Calculated properties

Task: estimate the HSE06 on r²SCAN geometries result for an In atom (bonded to 5 O at 2.09 to 2.23 Å) in amorphous InGaZnO4 (cooled at 3 K/ps) (defect-free, quenched sample 1) (remark: such values missed their lab check, which had only other elements; a learned potential made the glass).
Answer: quadrupole coupling C_Q of ¹¹⁵In 391 MHz